Computed values

## HfAu4 in I4/mmm
r²SCAN results
formation energy: -0.36 eV per atom

## orthorhombic CsPbBr3 in Pnma
PBEsol results
onset of strong absorption (10 per μm): 3.658 eV
reflectance at 589 nm: 15.66 %
refractive index at 589 nm: 2.310
extinction coefficient at 589 nm: 0.000
refractive index at 193 nm: 1.150
extinction coefficient at 193 nm: 0.760

## Ba10N4SeS3 in P1
HSE06 results
calculated band gap: 1.52 eV

## Ca2IrZnC (calcium iridium zinc carbide) in P4/mmm
LDA results
density of states within about 0.2 eV of the Fermi level: 0.445 states/eV per atom

## Y4CoCuS2 (yttrium cobalt copper sulfide) in Amm2, (001) in-plane biaxial strain of +1.5%
r²SCAN results
volume: 21.5 Å³ per atom

## FeSbTe in P21/c, +1.5% uniaxial deformation along [100]
r²SCAN results
hole mass (harmonic mean over directions): 0.702 m_e
energy relative to the unstrained cell: 2.842 meV/atom
uniaxial stress, positive in tension: 2.958 GPa

## Ru3GaC in Pm-3m
SOGGA results
density of states within about 0.2 eV of the Fermi level: 1.005 states/eV per atom
shear modulus (Hill average): 141.4 GPa
Young's modulus (Hill average): 364.1 GPa
elastic constant C11: 564.4 GPa
elastic constant C12: 146.1 GPa
elastic constant C44: 108.3 GPa

## Mg2Zr4CN in P-3m1
r²SCAN results
lattice constant a: 3.319 Å
lattice constant c: 15.63 Å
density: 4.897 g/cm³
mean distance to the nearest neighbour: 2.524 Å

## Ca2CuAgNiO2S2 in I-4m2
PET-OMat-S (machine-learned potential) results
volume: 15.3 Å³ per atom

## TiNb4 intermetallic in C2/m
HSE06 results
bulk modulus: 169 GPa

## HfCr2In intermetallic in P4/mmm
AM05 results
remark: not the ground state
volume: 16.5 Å³ per atom

## Co4NiAl3 intermetallic in P4mm, sheared by +3.38% between the [001] and [100] axes
PBEsol results
mean distance to the nearest neighbour: 2.372 Å
shortest distance from Ni to its first shell of neighbours: 2.349 Å
longest distance from Ni to its first shell of neighbours: 2.548 Å

## Ru5Rh3 intermetallic in Im-3m
PBEsol results
formation energy: 0.58 eV per atom

## SiH4 in I-43m
HSE06+D3 results
calculated smallest direct gap: 8.343 eV

## PbCd2SeTe2 in P3m1
PBEsol results
electron effective mass: 0.18 electron masses

## Co6NiTa2Si2 (cobalt nickel tantalum silicide) in P3m1
r²SCAN results
formation energy: -0.11 eV per atom

## ZrWSe4 (zirconium tungsten selenide) in P2/m
r2SCAN+rVV10 results
density of states within about 0.2 eV of the Fermi level: 0.532 states/eV per atom
shear modulus (Hill average): 29.20 GPa
Young's modulus (Hill average): 70.62 GPa
Poisson's ratio (Hill average): 0.209

## YSiTe3 in P-31m
MACE-MPA-0+D3(BJ) (machine-learned potential) results
bulk modulus: 19 GPa

## FeCu2 in Fmmm, +0.75% biaxial strain in the (001) plane
PBEsol results
remark: not the ground state
longest distance from Cu to its first shell of neighbours: 2.552 Å
strain normal to the (001) plane: -1.014 %

## Hf2ReRh intermetallic in P4/mmm
PBEsol results
elastic constant C33: 361.9 GPa
elastic constant C44: 79.56 GPa
Poisson's ratio (Hill average): 0.310
longitudinal speed of sound in a polycrystal: 4.602 km/s
transverse speed of sound in a polycrystal: 2.414 km/s
elastic Debye temperature: 313.5 K

## MgSc2Ir in P4/mmm
r²SCAN results
elastic Debye temperature: 296.2 K

## PuRh3 intermetallic in Pm-3m, (111) in-plane biaxial strain of +3.6%
PBEsol results
remark: without LO-TO splitting
highest zone-center phonon: 187 cm⁻¹

## LaAlS3 in R-3c, +3% uniaxial strain along [1-100]
HSE06 results
volume: 20.5 Å³ per atom

## FrRbMnF5 (francium rubidium manganese fluoride) in Pmmm
r²SCAN results
magnetic moment: 0.00 μB per atom